First-principles data

According to DFT-LDA, ReMo3S4Se4 (Pm, No. 6) (-1.2% biaxial strain in the (001) plane) has a density of electronic states g(E) within roughly 0.4 eV on either side of the Fermi level of 0.233 states/eV per atom.